r²SCAN with hybrid band edges predicts that a-Sc0.7Si0.3O1.65 on top of 4H-SiC (remark: a learned potential made the glass; this method failed a lab check: barrier for electrons) has a conduction-band offset (Sc0.7Si0.3O1.65 minus 4H-SiC) of 1.308 eV.